Computed values

Crystal; Symmetry; Case; Theory; Average nearest-neighbor distance [Å]; Minimum first-shell distance around Cr [Å]; Distance from chromium to the furthest atom in its first coordination sphere [Å]
Zr2CrAg; P4/mmm; +2% equibiaxial strain in (001), other strain components zero; DFT-r2SCAN; 2.864; 2.789; 2.789